AuCuSn2 in P-6m2, hexagonal, (11-20) slab, 6.5 Å thick by PBEsol => mean density of states in a window of roughly ±0.2 eV centred on E_F 0.443 states/eV per atom
TaPt3S2Se6 in Pm, monoclinic, P_S center (next to 2 Pt and 1 Ta), 1 of 6 replaced by GFN1-xTB (tight binding) => mean density of states in a window of roughly ±0.4 eV centred on E_F 0.330 states/eV per atom
Al4Ni3Ag in R-3m, rhombohedral by PBE => ΔH_f -0.27 eV atom⁻¹
alpha-Ti in P6_3/mmc, hexagonal, (0001) slab, 11.5 Å thick by PBE => mean density of states in a window of roughly ±0.2 eV centred on E_F 1.539 states/eV per atom